First-principles data

crystal	space group	functional	average Bader charge of Sr [e]	average Bader charge of Ca [e]	average Bader charge of Pd [e]	average Bader charge of Sn [e]
ordered Sr$_{0.5}$Ca$_{0.5}$Pd$_2$Sn	No. 187	r2SCAN meta-GGA	1.41	1.42	-0.79	0.17